Simulation summary

crystal, case, theory, remark, result
an In vacancy with added 2 H near the interface of amorphous HfO2 on amorphous In3GaZn2O8, 3.2 Å into the amorphous In3GaZn2O8 from interface 1, HISS, one site in one model; a metastable level in HSE06; the passivant doesn't stay bonded at the defect; the same calculation in HSE06 missed its lab check, (+1/0) charge transition level above the a-In3GaZn2O8 VBM 1.79 eV
oxygen vacancy (V_O) close to the interface between amorphous Al2O3 and amorphous In3GaZn2O8, 0.4 Å into the a-In3GaZn2O8 from interface 1, HSE06, one site in one model; one charge is only metastable; the glass itself may hold the carrier; a lower structure may be missing; this method missed its lab check, (+2/0) charge transition level above the a-In3GaZn2O8 VBM 3.01 eV